DFT results

When the reaction MoO2Cl2 → MoO2Cl* + Cl* at a full inhibitor layer of (dimethylamino)trimethylsilane (bound by SiMe3(NMe2) → SiC5H14N* + ½ H2; 2.0 per nm²) on bare Rh(111) slab (0.99 nm² supercell) is calculated with optB88-vdW//r²SCAN+rVV10 (remark: not checked against measurements; its electronic state is in doubt; r2SCAN+rVV10's magnetism here may be an artefact), the ΔE$_{TS}$ (vs. separated reactants) is -0.78 eV, the activation energy E$_a$ referenced to the adsorbed state is 0.95 eV and the ΔE, separated reactants → adsorbed products is -2.25 eV.

We ran transition-state theory on rev-vdW-DF2//r²SCAN+rVV10 on the reaction O-H* + HfCl4 → O-HfCl3* + HCl at a full inhibitor layer of phenylphosphonic acid (bound by PhPO3H2 + OH* → PC6H5O3* + H* + H2O; 3.3 per nm²) on amorphous HfO2 with 6.7 OH per nm² (1.19 nm² cell, gas at 10 Pa) (remark: not checked against measurements; an unconfirmed saddle; one patch of a glass that a learned potential made; with estimated vibrations) and found that its activation energy of the reaction from the adsorbed state, from the local Arrhenius slope at 250 °C is 1.05 eV, its lg(k/s⁻¹) for the reaction starting from the adsorbed state, 250 °C is 3.0, its common logarithm of the rate coefficient for the reverse process (per second) at 250 °C is 5.7 and its decadic logarithm of the reaction probability per incident molecule at 250 °C is -7.7.

When H2O adsorbed on a full inhibitor layer of 1,3-dimethylimidazol-2-ylidene (bound by IMe → C5H7N2* + ½ H2; 3.4 per nm²) on bare W(110) slab (cell footprint 1.48 nm², gas pressure set to 10 Pa) is calculated with transition-state theory on r²SCAN+rVV10 (remark: this method missed its lab check on layers' densities and losses), the log10 of the equilibrium site occupancy (fraction of sites) by the intact molecule at 250 °C, neglecting reactions is -7.3.

When tetrakis(dimethylamido)hafnium adsorbed on a full inhibitor layer of (dimethylamino)dimethyl(octyl)silane (bound by SiMe2(nOct)(NMe2) + H* → SiC10H23* + C2H7N; 2.8 per nm²), less one molecule per cell, on amorphous SiO$_2$ with 4.1 OH/nm² (1.45 nm² supercell) is calculated with ωB97M-V//r²SCAN+rVV10 (remark: not checked against measurements; a better pose may have been missed; one patch of a glass that a learned potential made; the reference layer relaxed to a lower form; the slab has a lower form), the ΔE$_{ads}$ for the molecularly adsorbed state (negative = stable) is -0.99 eV.

We ran transition-state theory on ωB97M-V//r²SCAN+rVV10 (no better than guessing on published processes) on the initial uptake of tricarbonyl(trimethylenemethane)ruthenium with no inhibitor on Si(110), with one H on each top Si atom versus amorphous SiO2 with 4.1 OH per nm² (precursor at 10 Pa) (remark: r2SCAN+rVV10 missed its lab check on sticking probabilities; first steps on ideal surfaces, not a film's selectivity; one patch of a glass that a learned potential made; the reference surface relaxed to a lower form; the slab has a lower form; this approach missed its lab check on selectivity) and found that its log10[R(H/Si(110))/R(SiO$_2$)] at T = 150 °C is -12.4 and its log10[R(H/Si(110))/R(SiO$_2$)] at T = 250 °C is -8.7.

We ran r²SCAN+rVV10 on MoCl5 adsorbed on a full inhibitor layer of 1,3-diisopropylimidazol-2-ylidene (bound by IiPr → C9H15N2* + ½ H2; 1.7 per nm²), less one molecule per cell, on bare TiN(100) (1.78 nm² cell) (remark: its electronic state is in doubt) and found that its minimum Cl(molecule)–Ti(surface) distance is 2.43 Å, its Mo height of the precursor above the pristine layer's top heavy atom is -2.2 Å and its total Bader charge of the adsorbed molecule is -1.63 e.

When the reaction Ni(dmap)2 → C10H23N2NiO2* + H* (by C-H scission; Ni(dmap)2 = bis(1-dimethylamino-2-propoxo)nickel) on bare Ru(0001) (1.57 nm² cell, gas at 10 Pa) is calculated with transition-state theory on rev-vdW-DF2//r²SCAN+rVV10 (remark: this method missed its lab check on sticking probabilities; its electronic state is in doubt; with estimated vibrations), the common logarithm of the rate coefficient for the reverse process (per second) at 250 °C is 1.4 and the decadic logarithm of the reaction probability per incident molecule at 250 °C is 0.0.

When tris(tert-butoxy)(hydroxy)silane adsorbed on a full inhibitor layer of butanethiol (bound by BuSH → C4H9S* + ½ H2; 6.1 per nm²), less one molecule per cell, on bare Cu(111) slab (1.48 nm² supercell) is calculated with r²SCAN+rVV10 (remark: not checked against measurements), the ΔE$_{ads}$ for the molecularly adsorbed state (negative = stable) is -0.63 eV.